Simulation summary

interstitial N at the coincidence interface of B20 CoSi(001) with Ti-terminated TiN(111), solute coverage 1 atom per 1.15 nm², 6:15 coincidence cell, 0° rotation, TiN strained 1.5% and -2.4%
functional: r²SCAN
remark: not checked against measurements; an idealized interface, with no sites tried inside the TiN; the host has moments that may be an artifact; the interface was relaxed in a higher electronic state; the conductor would break within itself first
free surface segregation energy, bulk CoSi interstitial site → CoSi fracture surface (negative when surface-bound): -3.16 eV

interstitial N at the coincidence interface of B20 CoSi(001) with bcc Ta(110), Γ = 1/1.15 atoms/nm², 6:15 interface supercell, twisted by 1°, Ta lattice strained 2.7% and -3.2%
functional: r²SCAN
remark: not checked against measurements; an idealized interface, with no sites tried inside the Ta; the host has moments that may be an artifact; the interface was relaxed in a higher electronic state; the conductor would break within itself first
free surface segregation energy, bulk CoSi interstitial site → CoSi fracture surface (negative when surface-bound): -3.16 eV

interstitial C at the coincidence interface of B20 CoSi(001) with Ta-terminated WC-type TaN(0001), one solute atom per 1.54 nm², matched at 8:21 surface cells, rotated by 0°, TaN strained by -0.5% and -1.5%
functional: r²SCAN
remark: not checked against measurements; an idealized interface, with no sites tried inside the TaN; the host has moments that may be an artifact; the interface was relaxed in a higher electronic state; a lower, rearranged form isn't counted; the conductor would break within itself first
free surface segregation energy, bulk CoSi interstitial site → CoSi fracture surface (negative when surface-bound): -2.79 eV

interstitial C at the coincidence interface of B20 CoSi(001) with Ti(0001), Γ = 1/1.15 atoms/nm², 6:15 interface supercell, twisted by 0°, Ti lattice strained 3.4% and -0.5%
functional: r²SCAN
remark: not checked against measurements; an idealized interface, with no sites tried inside the Ti; the partner has distorted; the host has moments that may be an artifact; the interface was relaxed in a higher electronic state; a lower, rearranged form isn't counted; the conductor would break within itself first
free surface segregation energy, bulk CoSi interstitial site → CoSi fracture surface (negative when surface-bound): -2.76 eV

interstitial O at the coincidence interface of B20 CoSi(001) with two sheets of graphene, one solute atom per 0.77 nm², matched at 4:15 surface cells, rotated by 15°, graphene strained by 0.8% and -3%
functional: r2SCAN+rVV10
remark: not checked against measurements; an idealized interface, with no sites tried inside the graphene; may not be fully relaxed; the host has moments that may be an artifact; the interface was relaxed in a higher electronic state
free surface segregation energy, bulk CoSi interstitial site → CoSi fracture surface (negative when surface-bound): -4.07 eV